Computed values

a single Ni adatom on Pd(111) by PBEsol (remark: the same calculation in r2SCAN+rVV10 missed its lab check on barriers) → hopping diffusion barrier in the easiest direction 0.147 eV
zinc-blende GaSb (F-43m), vacancy of Ga, net spin 2 μB at charge -1 and 1 μB at charge -2 by HISS (remark: the spin is unsure; such values missed their lab check) → vertical emission energy if radiative (electron capture at charge -1) 0.55 eV, vertical photoionization energy (electron release from charge -2) 0.78 eV, vertical emission energy if radiative (hole capture at charge -2) 0.30 eV, vertical photoionization energy (hole release from charge -1) 0.53 eV
bimolecular gas-phase exchange RhCl(PF3)2 + SiH(CH3)3 → RhH(PF3)2 + SiCl(CH3)3 by PW6B95-D3(BJ)//ωB97X-D3(BJ) (remark: not checked against measurements; one step's saddle wasn't found in DFT) → transition-state enthalpy at 298 K (relative to the separated reactants, singlet path, step 2 of 2) -64.2 kJ/mol
wurtzite aluminum nitride (P63mc), B–N complex (B_Al–N_i), charge 0, spin 1/2, about Cs symmetry, nucleus: Al with 5 N at 1.92 to 2.07 Å, 2.07 Å from the atom with the most spin by r2SCAN on HSE06 geometries (remark: the isotropic part lacks core polarization) → isotropic ²⁷Al hyperfine coupling a -10.9 MHz, axial ²⁷Al hyperfine coupling b (A∥ = a + 2b) 0.47 MHz
trimolybdenum silicide (Pm-3n), Mn interstitial defect (Mn_i) by r2SCAN (remark: not checked against measurements) → solution energy (against bulk Mn) 5.51 eV
cell of 16 MgO formula units in the NaCl structure with 4 Zn substituting for Mg, one quasi-random cell, stress-free, space group Fmm2, pseudocubic axes a ≤ b ≤ c, single domain at 0 K and fixed strain by PBEsol (remark: not checked against measurements; r2SCAN+rVV10 misses the rise in permittivity seen in real (Be,Mg)O films) → permittivity between fields of ±1 MV/cm (along c) 12.8, polarization induced by 1 MV/cm (along c) 1.05 μC/cm², energy density stored at 1 MV/cm (along c) 0.52 J/cm³
the reaction SiHCl3* → SiHCl2* + Cl* on Si-terminated C54-TiSi2(111) precovered with 8.8 Si per nm², 1.36 nm² cell by RPBE//rev-vdW-DF2 (remark: it binds differently on the clean surface) → energy of the transition state less that on the clean surface, both relative to the gas 0.18 eV
first intermediate formed when F⁻ cleaves the Si-Si bond of SiH2(SiH3)-SiH3 (a cluster model of silicon) in aqueous solution, 6 further explicit waters, etchant at 1 mol/L, associative path; at this point: adduct by B3LYP-D4/C-PCM → Si-Si distance (bond to the leaving group) 2.439 Å, Si-F distance (new bond) 1.999 Å, angle between the new bond and the bond to the leaving group 177 degrees